Q: What does PBE give for the (110) surface of ThSi2-type BaGe2 (I41/amd) (5.0 Å film) (remark: doubtful: it includes the strain energy of another functional's geometry)?
A: The surface energy is 0.47 J/m².

Q: What does LDA give for the (11-20) facet of ordered In0.5Ga0.5As0.5Sb0.5 (P3m1) (8.5 Å film)?
A: The surface energy is 0.39 J/m².

Q: What does PET-OMat-S (machine-learned potential) give for the (10-10) surface of Pt2Al3 (P-3m1) (7.3 Å film)?
A: The surface energy is 1.77 J/m².

Q: What does LDA give for the (001) facet of bcc strontium (7.0 Å film) (remark: doubtful: it includes the strain energy of another functional's geometry)?
A: The surface energy is 0.43 J/m².

Task: estimate the EAM (force field) result for the (110) facet of NiPtCo2Fe2 (P4/mmm) (4.1 Å film).
Answer: surface energy 2.09 J/m²

Task: estimate the PBE result for the (100) facet of beta-gallium oxide (C2/m) (11.9 Å film) (remark: doubtful: it includes the strain energy of another functional's geometry).
Answer: surface energy 0.42 J/m²

Q: What does PBEsol give for the (11-20) facet of IrRuSi4 (R-3m) (5.7 Å film)?
A: The surface energy is 1.57 J/m².

Measurements on SiO2 (amorphous) find a mean surface energy of 0.27 J/m² (surface enthalpy).
Task: estimate the BKS (force field) result for the (010) surface of SiO2 (Pna21) (14.1 Å film) (remark: doubtful).
Answer: surface energy 2.80 J/m²